Simulation summary

## BaLaHOF<sub>2</sub> in R-3m, K-on-Ba substitution
the study of a defect (r²SCAN+rVV10, against HSE06's band edges) results
dopant defect formation energy with E<sub>F</sub> at the centre of the gap: 1.22 eV

## Cu<sub>2</sub>W<sub>4</sub>O<sub>11</sub>Te<sub>2</sub> in Ccce
r2SCAN results
compression modulus: 101 GPa

## RbHf<sub>7</sub>Nb<sub>2</sub>N<sub>10</sub> in R-3m
r2SCAN results
compression modulus: 222 GPa

## La<sub>2</sub>ReO<sub>5</sub> in I4/m
r²SCAN+rVV10 results
compression modulus: 149 GPa

## C<sub>49</sub>O in R3m
HSE06 results
calculated band gap E<sub>g</sub>: 1.5 eV

## B<sub>2</sub>TeF<sub>6</sub> in P4<sub>1</sub>
r²SCAN+rVV10 results
net magnetic moment μ: 0.0 μB per atom

## ScZr2Ru4Bi in I4/mmm, (110) surface
r²SCAN+rVV10 results
surface energy γ: 2.1 J m-2

## KAgZrTe<sub>2</sub>S in P2<sub>1</sub>/m
r²SCAN+rVV10 results
density ρ: 5.27 g/cm3
E<sub>hull</sub> (compound itself excluded from the hull): -22 meV per atom
E<sub>coh</sub>: 4.15 eV/atom